{"formula": "SiC", "sg": "P63mc", "case": "P on C's site at the double Shockley stacking fault (6,2) on (0001), 4H polytype, Zhdanov numbers counted towards the Si face, charge +1, relative to its cubic site in the bulk on the polar fault's lower-energy side", "xc": "PBEsol on rescaled r²SCAN geometries (VASP)", "remark": "not checked against measurements; uncertain by about 0.01 eV from the potential step across the fault", "site energy at 0.9 Å from the fault center toward the cation face (cubic stacking) [eV]": 0.176, "relative defect energy ΔE at a cubic (k) site 1.6 Å from the fault mid-plane towards the anion-polar face [eV]": 0.110, "relative defect energy ΔE at a cubic (k) site 4.1 Å from the fault mid-plane towards the anion-polar face [eV]": 0.016}
{"formula": "Ge", "sg": "No. 194", "case": "interstitial Cu at the I3 (T2) stacking fault on (0001), charge state +1, relative to its most stable bulk site", "xc": "HSE06 on r²SCAN geometries (VASP)", "remark": "not checked against measurements; the reference site may not be converged", "relative energy of the site adjacent to 6 germanium atoms at a distance of 1.7 Å from the middle of the fault [eV]": 0.044}
{"formula": "GaAs", "sg": "No. 216", "case": "He in an interstitial site at the coherent twin boundary with (111) twin plane, a rotation twin, charge 0, relative to its lowest site in the bulk", "xc": "r²SCAN (VASP)", "remark": "not checked against measurements", "relative defect energy ΔE at a site with 3 gallium and 3 arsenic neighbours, 0.1 Å from the fault mid-plane on the anion-face side [eV]": -0.192, "relative energy of the site coordinated by 4 Ga, 2.9 Å from the fault centre towards the cation-terminated face [eV]": 0.006, "relative defect energy ΔE at a site neighbouring 4 As, 6.2 Å from the fault mid-plane on the anion-face side [eV]": 0.183, "relative energy of the site coordinated by 4 As, 7.0 Å from the fault centre towards the cation-terminated face [eV]": 0.183}